First-principles data

otherwise H-terminated Ge(001)-(2×1), reaction Ge2H6(g) → GeH3* + GeH3* (dissociative adsorption; GeH3 goes to the Ge atom and GeH3 to the Ga atom) at the two atoms of one dimer (bare Ge and bare Ga), 2.56 nm² surface cell | r²SCAN+rVV10 | bond distance of the new Ge-Ge bond in the product state: 2.42 Å | formed Ge-Ga bond length in the final state (FS): 2.42 Å